| Crystal | System | Functional | Remark | Result |
|---|---|---|---|---|
| a-SiN:H with 20 at.% H (Si44N62H26 model) | reaction Si-H + CH3OH → Si-OCH3 + H2 of one molecule with one Si-H bond, at one 1.47 Å bond picked for a low transition state, with the attacked Si bonded to 1 H and 3 N, and the leaving H to 1 Si, before the molecule comes | r2SCAN+rVV10 | the glass is a bond-switching model | Bader charge of the attacked Si 2.96 e; Bader charge of the leaving H -0.66 e |
| monoclinic Hf0.5Zr0.5O2 (P21/c) alloyed with Y and Ta at 6.25% and 6.25% of the metal sites, respectively | on a (001) polar-phase template at +2% epitaxial strain, in its own energetically favored orientation, one Hf14Zr14Y2Ta2O64 quasirandom configuration | LDA | not checked against measurements | shortest edge of the pseudocubic cell 5.098 Å; middle edge of the pseudocubic cell 5.107 Å; longest edge of the pseudocubic cell 5.306 Å |
| reaction Ni(CH2CHCH)* → Ni* + CH2CHCH* on Al/Ni-terminated NiAl(110) precovered with 6.4 Al(CH3) per nm² | simulation cell of 0.94 nm² in the surface plane | rev-vdW-DF2 | this method puts whole depositions too far uphill; the layer rearranges into a higher form than its reference, and a lower one may exist; an adsorbed state may be short-lived | reaction energy (each species adsorbed separately) -0.32 eV |
| the aqueous equilibrium [SeO(OH)2] ⇌ [SeO2(OH)]⁻ + H⁺ | - | ωB97M-V/SMD//B3LYP-D4 with no outer waters and a literature proton hydration energy | this method missed its lab check; the method's mean absolute error on like measurements is 4.1 log units | pKa at 25 °C 3.9; standard Gibbs energy of reaction at 25 °C 22.0 kJ/mol |
| amorphous phase of In-Ga-Zn-O with 5:1:3 cation stoichiometry | In atom (neighbours O at 2.13, 2.23, 2.24, 2.25, 2.26 and 2.29 Å; nearest metal Ga at 3.34 Å; 2.57 Å from the defect) at interstitial H (charge +1; as a hydroxyl; nearest metals In at 2.6 Å, Zn at 2.6 Å, In at 2.6 Å, In at 2.6 Å and In at 2.7 Å) | r2SCAN | not checked against measurements; a learned potential made the glass; without the cell's charged background, about 0.2 eV higher per unit of positive charge; with the core hole its sign may differ | initial-state In 1s binding-energy shift (relative to its element's mean in the defect-free film) 0.33 eV; initial-state In 1s binding-energy shift (relative to the same atom without the defect) 0.40 eV |
| polar orthorhombic (Pca21) HfO2 with Sr on 3.12% of the cation sites and compensating vacancies on 1.56% of the O sites | (001) film at +1% biaxial strain, one quasi-random Hf31SrO63 cell, lowest unconstrained path found for polarization reversal in 32 formula units | HSE06 on r2SCAN+rVV10 geometries | - | calculated band gap (at the transition state) 5.18 eV |
| amorphous phase of In-Ga-Zn-O with 4:2:3 cation stoichiometry | O atom (bonded to 2 In, 1 Ga and 1 Zn; 3.23 Å from the defect) at interstitial H (charge +1; as a hydroxyl; nearest metals Zn at 2.3 Å, In at 2.6 Å, In at 2.6 Å, Zn at 2.6 Å and In at 3.0 Å) | LAK on r2SCAN geometries | such values missed their lab check; a learned potential made the glass; the structure isn't a minimum in HSE06; includes a lasting rearrangement of the glass | quadrupole coupling C_Q of ¹⁷O -3.51 MHz |
| AsClBr2⁻(g) → AsBr2(g) + Cl⁻(g) | - | ωB97M-V//ωB97X-D3(BJ) | not checked against measurements | dissociation energy at 0 K 1.48 eV |
| substrate-free cubic CeO2 film (Fm-3m fluorite phase, (110) orientation, 9 cation layers) | no adsorbates | one-shot HSE06 on r2SCAN+rVV10 orbitals and geometries | not checked against measurements | surface energy (mean of both faces) 1.17 J/m2; energy relative to the bulk cubic (fluorite, Fm-3m) phase 336.9 meV per cation |
| 4H-silicon carbide | pair made of a N interstitial defect and As substituting for Si (N_i–As_Si), 4H polytype, charge +1, spin 1/2, on the quasi-cubic site of Si, about C1 symmetry, nucleus: Si with 1 N at 1.72 Å and 3 C at 1.84 to 1.91 Å, 2.52 Å from the atom with the most spin, mean of 2 alike | PBEsol on HSE06 geometries | - | net spin on the atom (in its Voronoi cell) 0.027 electrons |
| amorphous phase of In-Ga-Zn-O with 1:1:4 cation stoichiometry | O atom (bonded to 2 In and 2 Zn; 2.64 Å from the defect) at interstitial H (charge +1; as a hydroxyl; nearest metals Zn at 2.5 Å, In at 2.6 Å, Ga at 2.7 Å, In at 2.8 Å and Zn at 2.9 Å) | HSE06 on r2SCAN geometries | such values missed their lab check; a learned potential made the glass | quadrupole coupling C_Q of ¹⁷O 3.87 MHz |
| clean p(2×2)-reconstructed Si(100) surface with asymmetric dimers | reaction Si3H8 → SiH(SiH3)2* + H*, lateral cell area: 1.18 nm² | r2SCAN+rVV10 | not checked against measurements | reaction energy (from the separated reactants to the adsorbed products) -2.49 eV |
| zinc-blende gallium arsenide | P substituting for Ga (PGa), charge-state-specific ground-state geometry | HSE06 | - | transition level above the valence band top at a hydrostatic volume change of -1.5% (+2/+1) 0.718 eV; transition level above the valence band top at a hydrostatic volume change of +1.5% (+2/+1) 0.691 eV; transition level above the valence band top at -2% biaxial strain in the (001) plane in the most favourable orientation (+2/+1) 0.636 eV; transition level above the valence band top at +2% biaxial strain in the (001) plane in the most favourable orientation (+2/+1) 0.539 eV; transition level above the valence band top at -1% strain under uniaxial stress along [110] in the most favourable orientation (+2/+1) 0.642 eV; transition level above the valence band top at +1% strain under uniaxial stress along [110] in the most favourable orientation (+2/+1) 0.654 eV |
| NbCl5(NH3)⁻(g) → NbCl4(NH3)(g) + Cl⁻(g) | - | ωB97M-V//ωB97X-D3(BJ) | not checked against measurements | dissociation energy at 0 K 2.36 eV |
| ionizing electron–AlH3(AsH3) collision producing AlH3 + AsH3⁺ + 2e in the gas phase | - | CCSD(T)//ωB97X-D3(BJ) | not checked against measurements | thermochemical threshold energy at 0 K 10.12 eV |
| a-SiCN:H with 39 at.% H (modeled as Si36N22C28H54) | reaction Si-C + HBr → Si-Br + H-C of one molecule with one Si-C bond, at one 1.89 Å bond picked for a low transition state, with the attacked Si bonded to 1 H, 2 N and 1 C, and the leaving C to 1 H and 3 Si at angles of 99°, 112° and 124° to the bond, at the transition state | r2SCAN+rVV10 | the glass is a bond-switching model; the highest of 2 saddles | Bader charge of the attacked Si 2.86 e; Bader charge of the leaving C -1.93 e; Bader charge of the molecule's Br -0.50 e; Bader charge of the transferred H 0.29 e |